First-principles data

Hg₃S₂Se (#5), biaxial ε∥ = +2%, (001) plane / PET-OMAD-S+D3(BJ) (machine-learned potential) / strain-induced change in total energy 2.515 meV per atom / half-trace of the in-plane stress tensor (compression negative) 0.875 GPa
SnSiO4 (Cmmm), -0.8% uniaxial strain along [100] / DFT-r2SCAN / strain-induced change in total energy 0.958 meV per atom / axial stress under uniaxial loading (tensile positive) -3.567 GPa
pyrite-type ZnSe2 (Pa-3), -2% uniaxial strain along [110] / PET-OMat-S (machine-learned potential) / strain-induced change in total energy 1.863 meV per atom / axial stress under uniaxial loading (tensile positive) -1.423 GPa
B₈N₇P (#8), +1.6% strain applied along the [100] axis / GFN1-xTB (tight binding) / strain-induced change in total energy 3.899 meV per atom / axial stress under uniaxial loading (tensile positive) 11.65 GPa
ReMoO6 (P4/mmm), -1% biaxial strain in the (001) plane / PET-MAD-S 1.6 (machine-learned potential) / strain-induced change in total energy 5.519 meV per atom / half-trace of the in-plane stress tensor (compression negative) -6.821 GPa
cadmium difluoride, 2D sheet, εxx = +3.2%, other strain components zero, x ∥ shortest lattice vector / DFT-PBE / strain-induced change in total energy 4.060 meV per atom / σ2D (uniaxial, tensile positive) 1.280 N/m
ordered BaZr₀.₅Ti₀.₅O₃ (#123), -1.6% strain applied along the [001] axis / PET-OMAD-S (machine-learned potential) / strain-induced change in total energy 2.973 meV per atom / axial stress under uniaxial loading (tensile positive) -4.454 GPa
cubic aluminium arsenide, biaxial ε∥ = +1.5%, (001) plane / DFT-PBE / strain-induced change in total energy 3.372 meV per atom / half-trace of the in-plane stress tensor (compression negative) 1.527 GPa
LiTiV₂O₆ (#8), biaxial ε∥ = -1.6%, (100) plane / PET-OMat-S (machine-learned potential) / strain-induced change in total energy 2.485 meV per atom / half-trace of the in-plane stress tensor (compression negative) -2.372 GPa
In5AlN4P2 (Cm), +3.6% uniaxial strain along [100], other dimensions held / MACE-MPA-0+D3(BJ) (machine-learned potential) / strain-induced change in total energy 10.48 meV per atom / axial stress under uniaxial loading (tensile positive) 5.296 GPa
ordered Mg₀.₅Zn₀.₂₅Cd₀.₂₅O (#115), +2% strain applied along the [110] axis / DFT-PBEsol / strain-induced change in total energy 0.830 meV per atom / axial stress under uniaxial loading (tensile positive) 1.132 GPa
Ba₄Ti₃O₁₀ (#64), -1.2% strain applied along the [010] axis / MACE-MPA-0 (machine-learned potential) / strain-induced change in total energy 1.183 meV per atom / axial stress under uniaxial loading (tensile positive) -2.218 GPa
BaAg₂Pb (#166), -2% strain applied along the [0001] axis / DFT-PBEsol (remark: doubtful) / strain-induced change in total energy 1.367 meV per atom
B₂NP (#8), -2.4% strain applied along the [001] axis / PBE+D3(BJ) / strain-induced change in total energy 7.086 meV per atom / axial stress under uniaxial loading (tensile positive) -9.488 GPa
ordered AsSeBr₀.₂₅Cl₀.₂₅I₀.₅, 2D sheet, εxx = +2.25%, other strain components zero, x ∥ shortest lattice vector / PET-OMAD-S+D3(BJ) (machine-learned potential) / strain-induced change in total energy 2.523 meV per atom / σ2D (uniaxial, tensile positive) 1.185 N/m
ordered InAs₀.₂₅P₀.₂₅Sb₀.₅ (#6), +1% strain applied along the [100] axis / PET-OMAD-S (machine-learned potential) / strain-induced change in total energy 0.326 meV per atom / axial stress under uniaxial loading (tensile positive) 0.363 GPa
Cd2STe (P3m1), +1% biaxial strain in the (0001) plane / PET-OMat-S (machine-learned potential) / strain-induced change in total energy 1.344 meV per atom / half-trace of the in-plane stress tensor (compression negative) 0.690 GPa
Al₅InN₆ (#157), biaxial ε∥ = -1.5%, (0001) plane / PBEsol+D3(BJ) / strain-induced change in total energy 6.861 meV per atom / half-trace of the in-plane stress tensor (compression negative) -6.673 GPa
SnHgTeSe, 2D sheet, εyy = +1.5%, other strain components zero, y in-plane and ⊥ shortest lattice vector / DFT-PBE / strain-induced change in total energy 1.539 meV per atom / σ2D (uniaxial, tensile positive) 0.778 N/m
anatase-type SnO2 (I41/amd), -4.5% biaxial strain in the (100) plane / DFT-PBEsol / strain-induced change in total energy 61.26 meV per atom / half-trace of the in-plane stress tensor (compression negative) -16.81 GPa
ordered Mg₀.₂₅Zn₀.₇₅O (#156), (0001) biaxial strain, ε∥ = -3.6%, ε⊥ = 0 / rigid-ion Morse (force field) / strain-induced change in total energy 35.10 meV per atom / half-trace of the in-plane stress tensor (compression negative) -14.49 GPa
PbSi7C8 (R3m), +1% biaxial strain in the (0001) plane, other dimensions held / DFT-PBEsol / strain-induced change in total energy 3.378 meV per atom / half-trace of the in-plane stress tensor (compression negative) 5.046 GPa
Al2TaNbO8 (Cm), +3.6% biaxial strain in the (001) plane / DFT-PBEsol / strain-induced change in total energy 33.68 meV per atom / half-trace of the in-plane stress tensor (compression negative) 11.80 GPa
InGaAl2O6 (R3), +1.5% uniaxial strain along [11-20] / SevenNet-0+D3(BJ) (machine-learned potential) / strain-induced change in total energy 1.841 meV per atom / axial stress under uniaxial loading (tensile positive) 4.035 GPa
wurtzite indium monoantimonide, biaxial ε∥ = +2%, (0001) plane / AM05 / strain-induced change in total energy 7.919 meV per atom / half-trace of the in-plane stress tensor (compression negative) 1.654 GPa
CuPt-ordered In₀.₅Ga₀.₅As (#160), (0001) biaxial strain, ε∥ = +4.5%, ε⊥ = 0 / DFT-PBEsol / strain-induced change in total energy 40.99 meV per atom / half-trace of the in-plane stress tensor (compression negative) 5.253 GPa
ordered K₀.₅Li₀.₅TaO₃ (#5), biaxial ε∥ = +2%, (010) plane / SevenNet-0 (machine-learned potential) / strain-induced change in total energy 4.329 meV per atom / half-trace of the in-plane stress tensor (compression negative) 2.351 GPa
CuGaBr₄, 2D sheet, in-plane strain: +1%, biaxial / optB88-vdW / strain-induced change in total energy 1.234 meV per atom / avg. in-plane σ2D (tension > 0) 0.450 N/m
ordered Hf₀.₇₅Zr₀.₂₅SeTe, 2D sheet, in-plane strain: +1.5%, biaxial / PET-OMat-S (machine-learned potential) / strain-induced change in total energy 3.813 meV per atom / avg. in-plane σ2D (tension > 0) 0.925 N/m
In4TeSeS2 (P3m1), +0.5% biaxial strain in the (0001) plane / PBE+D3(BJ) / strain-induced change in total energy 0.310 meV per atom / half-trace of the in-plane stress tensor (compression negative) 0.351 GPa
GaAlO₃ (#8), uniaxial ε_[001] = +3%, ε⊥ = 0 / MACE-MPA-0 (machine-learned potential) / strain-induced change in total energy 9.087 meV per atom / axial stress under uniaxial loading (tensile positive) 9.256 GPa
purple plague (gold dialuminide) (#225), +0.5% strain applied along the [111] axis / PET-OMAD-S (machine-learned potential) / strain-induced change in total energy 0.154 meV per atom / axial stress under uniaxial loading (tensile positive) 0.583 GPa